First-principles data

HSE06 on r²SCAN+rVV10 geometries gives polar orthorhombic (Pca21) ZrO2 with Mg on 3.12% of the cation sites and compensating vacancies on 1.56% of the O sites ((001) film at +1% biaxial strain, one quasi-random Zr31MgO63 cell, uniform polarization reversal with oxygen crossing the cation planes, through Pbcm) a theoretical band gap (at the transition state) of 4.80 eV. HSE06 predicts that monoclinic (P21/c) Hf₀.₅Zr₀.₅O₂ with Y on 3.12% and Ga on 3.12% of cation sites and compensating vacancies on 1.56% of O sites (cell and ions relaxed to zero stress, single Hf₁₅Zr₁₅YGaO₆₃ SQS cell) (remark: not checked against measurements) has a theoretical band gap (counting any defect levels) of 5.31 eV. r²SCAN+rVV10 predicts that the 180° domain wall on (010) in polar orthorhombic (Pca21) HfO2 (with the tetragonal pattern reversed and the polar layers in register, which is locally Pbca, at +2% biaxial strain across the polar axis) (remark: not checked against measurements) has a theoretical band gap (of a single domain, on the supercell's k-mesh) of 4.98 eV, a theoretical band gap (with the walls, on the supercell's k-mesh) of 4.83 eV, a valence band edge relative to a single domain's of 0.00 eV and a conduction band edge relative to a single domain's of -0.15 eV. HSE06 on r²SCAN+rVV10 geometries gives α-PbO2-type TiO2 with 2 Al for Ti and 1 O vacancy in 8 formula units (one quasi-random cell, stress-free, space group P1) (remark: not checked against measurements; the α-PbO2-type cell's phonons weren't tested) a theoretical band gap of 4.22 eV.